Computed values

CO on clean Nb(110), molecular adsorption, coverage 0.81 nm⁻² by r²SCAN+rVV10 => shortest bond from adsorbate O to surface Nb 2.27 Å, shortest bond from adsorbate C to surface Nb 2.03 Å, largest change in C-O bond length on adsorption 0.214 Å